With r2SCAN meta-GGA, we obtain for Lu2TaNbO8 [No. 3] an average electron effective mass of 3.53 m_0.